Calculated properties

The ligand transfer F* + BCl3 → Cl* + BFCl2, which hands Cl to a top Si atom (originally bonded to 3 O and 1 F) on alpha-cristobalite SiO2 (101) surface bearing 4.9 F per square nanometre (1.63 nm² cell) was studied in transition-state theory on HSE06-D3(BJ)//r2SCAN+rVV10 (remark: r2SCAN+rVV10 missed its lab check on barriers), where its log10 of the rate of passing over the activation barrier in s⁻¹ per available site, gas reactant at 1 Torr, 150 °C equals -12.6, its log10 of the rate of passing over the activation barrier in s⁻¹ per available site, gas reactant at 1 Torr, 250 °C equals -10.1, its log10 of the rate of passing over the activation barrier in s⁻¹ per available site, gas reactant at 1 Torr, 350 °C equals -8.3, its log10(k/s⁻¹) from the adsorbed state at 150 °C equals -5.6, its log10(k/s⁻¹) from the adsorbed state at 250 °C equals -2.4 and its log10(k/s⁻¹) from the adsorbed state at 350 °C equals -0.2. Within transition-state theory on ωB97M-V//r2SCAN+rVV10, the etch step (*Si)2(*SiF)GeF + HF(g) → (*Si)2GeF2 + *SiHF (HF breaking the Ge-Si dimer bond) on F-terminated Si0.5Ge0.5(100)-(2×1) surface with one F per dimer atom (at a site where one Ge atom starts bonded to F at 1.74, Si at 2.40, Si at 2.41, Si at 2.46 Å, 1.22 nm² cell) (remark: r2SCAN+rVV10 missed its lab check on barriers; one random arrangement of the alloy) is found to have a log10 of the rate of passing over the activation barrier in s⁻¹ per available site, gas reactant at 1 Torr, 25 °C of -18.4, a log10 of the rate of passing over the activation barrier in s⁻¹ per available site, gas reactant at 1 Torr, 250 °C of -9.2, a log10 of the rate of passing over the activation barrier in s⁻¹ per available site, gas reactant at 1 Torr, 600 °C of -4.2, a log10(k/s⁻¹) from the adsorbed state at 25 °C of -14.9, a log10(k/s⁻¹) from the adsorbed state at 250 °C of -2.9 and a log10(k/s⁻¹) from the adsorbed state at 600 °C of 3.4. Within transition-state theory on HSE06-D3(BJ)//r2SCAN+rVV10, the reaction AsH3(g) + H* → AsH2* + H2(g) (exchange with a surface group; the molecule's H atom bonds to the surface group's H atom, and the rest of the molecule stays on the surface) at a surface P atom on H-terminated GaP(001)-(2×2) (one H on each dimer, 1.18 nm² cell) (remark: not checked against measurements) is found to have a log10 of the gas-surface reaction rate in s⁻¹ per free site at a reactant gas pressure of 1 Torr and 400 °C of -5.3, a log10 of the gas-surface reaction rate in s⁻¹ per free site at a reactant gas pressure of 1 Torr and 550 °C of -3.9, a log10 of the gas-surface reaction rate in s⁻¹ per free site at a reactant gas pressure of 1 Torr and 700 °C of -2.8, a log10(k/s⁻¹) from the adsorbed state at 400 °C of 1.5, a log10(k/s⁻¹) from the adsorbed state at 550 °C of 3.4 and a log10(k/s⁻¹) from the adsorbed state at 700 °C of 4.7. Within transition-state theory on HSE06-D3(BJ)//r2SCAN+rVV10 with a ωB97M-V cluster correction, the etch step (*Si)2SiCl2 + Cl(g) → (*Si)SiCl3 + *Si• (Cl• breaking the Si-Si back bond; once the site has reacted with 1 Cl2) on silicon (100)-(2×1) with a single chlorine on each dimer atom (1.18 nm² cell) (remark: r2SCAN+rVV10 missed its lab check on barriers; includes the strain of a crowded layer; semilocal DFT tends to lower or remove radicals' barriers; the path was followed in a higher electronic state; the saddle may be that of another motion; without the halogen atom's spin-orbit coupling) is found to have a log10 of the rate of passing over the activation barrier in s⁻¹ per available site, gas reactant at 1 Torr, 600 °C of 4.6. Within transition-state theory on rev-vdW-DF2//r2SCAN+rVV10, the reaction N-SiH2(NEt2)* + NH3 → N-SiH2(NH2)* + HNEt2 (co-reactant's ligand exchange; following N-H* + SiH2(NEt2)2 → N-SiH2(NEt2)* + HNEt2; the grafted Si is bonded to one NH of the surface) on β-phase Si3N4(0001) with surface group densities of 6.0 nm⁻² (NH2) and 6.0 nm⁻² (NH) (1.50 nm² cell) (remark: r2SCAN+rVV10 missed its lab check on barriers) is found to have a log10 of the gas-surface reaction rate in s⁻¹ per free site at a reactant gas pressure of 1 Torr and 100 °C of -12.2, a log10 of the gas-surface reaction rate in s⁻¹ per free site at a reactant gas pressure of 1 Torr and 200 °C of -9.2, a log10 of the gas-surface reaction rate in s⁻¹ per free site at a reactant gas pressure of 1 Torr and 300 °C of -7.3, a log10 of the gas-surface reaction rate in s⁻¹ per free site at a reactant gas pressure of 1 Torr and 400 °C of -5.9, a log10(k/s⁻¹) from the adsorbed state at 100 °C of -4.3 and a log10(k/s⁻¹) from the adsorbed state at 200 °C of -0.9. Within transition-state theory on RPBE//r2SCAN+rVV10, the reaction SiH2I2(g) → SiH2I* + I* (dissociative adsorption) at two bonded surface atoms (bare Ge and bare Ge) on H-covered Ge(110) surface, apart from the reacting sites (1.36 nm² cell) (remark: r2SCAN+rVV10 missed its lab check on barriers) is found to have a log10 of the gas-surface reaction rate in s⁻¹ per free site at a reactant gas pressure of 1 Torr and 300 °C of -4.6, a log10 of the gas-surface reaction rate in s⁻¹ per free site at a reactant gas pressure of 1 Torr and 400 °C of -3.9 and a log10 of the gas-surface reaction rate in s⁻¹ per free site at a reactant gas pressure of 1 Torr and 500 °C of -3.3. Within transition-state theory on RPBE//r2SCAN+rVV10, the ligand transfer F* + Al(CH3)3 → CH3* + AlF(CH3)2, which hands CH3 to a top Hf atom (originally bonded to 5 F and 3 O) on fluorine-terminated m-HfO2(-111) with a F surface density of 18.3 nm⁻² (1.31 nm² cell) (remark: r2SCAN+rVV10 missed its lab check on barriers; a higher saddle may lie on the way; the products lie above the transition state; the starting site has a lower form; the surface is metastable, as it has a lower form) is found to have a log10 of the rate of passing over the activation barrier in s⁻¹ per available site, gas reactant at 1 Torr, 150 °C of -10.2, a log10 of the rate of passing over the activation barrier in s⁻¹ per available site, gas reactant at 1 Torr, 250 °C of -8.4 and a log10 of the rate of passing over the activation barrier in s⁻¹ per available site, gas reactant at 1 Torr, 350 °C of -7.2. Within transition-state theory on rev-vdW-DF2//r2SCAN+rVV10, the etch step *NH + HBr(g) → Br (on 1 Zr) + *NH-H (HBr splitting its H-Br bond; once the site has reacted with 1 HBr) on ZrN (100) surface, no adsorbates (1.36 nm² cell) (remark: not checked against measurements; a barrierless path may exist) is found to have a log10 of the rate of passing over the activation barrier in s⁻¹ per available site, gas reactant at 1 Torr, 600 °C of 4.4, a log10(k/s⁻¹) from the adsorbed state at 25 °C of 5.0, a log10(k/s⁻¹) from the adsorbed state at 250 °C of 8.5 and a log10(k/s⁻¹) from the adsorbed state at 600 °C of 10.3.